DFT results

With r2SCAN, we obtain for the (130) surface of CaIrO3 (space group Cmcm) a surface energy γ of 1.37 J m-2. With r2SCAN, we obtain for the (310) tetragonal ThCu4Al8 surface (space group I4/mmm, No. 139) a surface energy γ of 1.28 J m-2. Calculations on the (101) tetragonal Ag2MgSiSe4 surface (space group I-42m, No. 121) with r²SCAN+rVV10 (remark: perhaps lowered by a distortion) yield a surface energy γ of 0.47 J m-2. Calculations on the (101) tetragonal HfTaAl6 surface (space group P4/mmm, No. 123) with r2SCAN yield a surface energy γ of 1.85 J m-2. With r²SCAN+rVV10, we obtain for the (201) orthorhombic BeAl2O4 surface (space group Pnma, No. 62) a surface energy γ of 2.27 J m-2. Calculations on the (112) orthorhombic Tl2Cu2SnTe4 surface (space group Ibam, No. 72) with r²SCAN+rVV10 yield a surface energy γ of 0.33 J m-2. Calculations on the (100) monoclinic Pd8Au2Te surface (space group C2/m, No. 12) with r2SCAN yield a surface energy γ of 1.27 J m-2. With r2SCAN, we obtain for the (101) tetragonal Fe8Zn surface (space group I4/mmm, No. 139) a surface energy γ of 2.32 J m-2.